compound, case, method, remark, lower limit of the common logarithm of the Ru(0001)-to-Al2O3 uptake-rate ratio at 150 °C, "orders of magnitude by which uptake on Ru(0001) is faster than on Al2O3 at 150 °C, upper limit"
clean (0001) surface of ruthenium in comparison with amorphous Al2O3 bearing 7.2 OH per square nanometer, "initial uptake of trimethylaluminium after the inhibitor acetic acid (100 Pa; a layer with a one-molecule gap in each cell wherever it stays), at 10 Pa precursor", transition-state theory on r2SCAN+rVV10 (no better than guessing on published processes), "this method missed its lab check on sticking probabilities; first steps on ideal surfaces, not a film's selectivity; one patch of a glass that a learned potential made; the limits are for a further step that takes 1 s or no time; the slab has a lower form; this approach missed its lab check on selectivity; uptake on Al2O3 is rough; uptake on Ru(0001) is rough", -0.1, 2.3